First-principles data

Formula & System & Functional & Remark & ¹⁷O quadrupolar coupling constant C_Q [MHz] & Quadrupolar asymmetry \\
\hline
amorphous InGaZnO4 (cooled at 3 K/ps) & O atom (bonded to 2 Ga and 2 Zn at 1.86 to 2.10 Å), defect-free, quenched sample 5 & r2SCAN & such values missed their lab check; a learned potential made the glass & 3.47 & 0.80 \\